Relaxed structures from a DFT study of the aqueous cleavage of the Si-N bond of Si(NH2)3-NH2 (a cluster model of silicon nitride) by F⁻; 1 further explicit water

They can include metastable forms and fragments. Learned potentials proposed many of the starting structures.

The reactants' complex (1 F, 10 H, 4 N, 1 O and 1 Si atoms, charge -1, singlet), relaxed in B3LYP-D4 in a continuum of water:
17
pbc="F F F"
N -1.378 -1.306 0.312
Si -0.751 0.245 -0.112
N -2.153 1.143 -0.553
N 0.192 0.655 1.293
N 0.339 0.487 -1.413
F 3.019 -0.634 -1.311
O 2.472 -1.135 1.131
H -2.036 -1.763 -0.315
H -0.754 -1.995 0.727
H -2.054 2.074 -0.952
H -2.994 1.085 0.017
H -0.256 0.54 2.201
H 0.681 1.55 1.276
H -0.026 0.46 -2.363
H 1.295 0.104 -1.38
H 2.718 -0.958 0.169
H 1.688 -0.552 1.273

The products' complex (1 F, 10 H, 4 N, 1 O and 1 Si atoms, charge -1, singlet), relaxed in B3LYP-D4 in a continuum of water:
17
pbc="F F F"
N 0.977 -1.415 -0.222
Si -0.672 -0.787 -0.191
N -1.071 0.458 -1.374
N -1.938 -1.504 0.8
N 1.812 2.249 0.425
F -1.073 -2.007 -1.466
O -0.313 0.39 1.078
H 1.818 2.41 -0.585
H 1.141 -2.331 -0.631
H -1.358 1.37 -1.026
H -1.626 0.199 -2.185
H -2.235 -2.454 0.594
H -1.899 -1.355 1.805
H 2.737 1.884 0.665
H 1.739 3.169 0.866
H 0.409 1.014 0.838
H 1.552 -1.289 0.607

An intermediate (1 F, 10 H, 4 N, 1 O and 1 Si atoms, charge -1, singlet), relaxed in B3LYP-D4 in a continuum of water:
17
pbc="F F F"
N -1.36 -1.143 -0.029
Si -0.502 0.299 0.508
N -1.344 1.842 0.363
N 1.047 0.242 1.349
N 0.354 0.447 -1.145
F -1.313 0.104 2.11
O 1.871 -1.694 -1.67
H 0.957 1.272 -1.196
H -1.781 -1.748 0.671
H -0.973 2.545 -0.271
H -1.714 2.281 1.202
H 1.072 -0.11 2.303
H 1.869 -0.069 0.838
H 1.283 -0.87 -1.46
H -0.312 0.553 -1.913
H 1.8 -2.252 -0.882
H -0.952 -1.7 -0.776

An intermediate (1 F, 10 H, 4 N, 1 O and 1 Si atoms, charge -1, singlet), relaxed in B3LYP-D4 in a continuum of water:
17
pbc="F F F"
N -1.75 -0.934 1.075
Si -0.362 0.083 0.768
N 1.22 -0.542 1.176
N -0.576 1.632 -0.016
N -0.179 -0.754 -1.019
F -0.523 0.804 2.344
O 1.924 0.215 -2.444
H -2.372 -0.684 1.838
H -2.275 -1.354 0.313
H 1.694 -0.139 1.98
H 1.894 -0.754 0.445
H -0.204 1.791 -0.95
H -0.464 2.47 0.549
H -1.012 -0.608 -1.596
H 0.658 -0.367 -1.57
H -0.055 -1.767 -0.947
H 2.383 0.907 -1.947
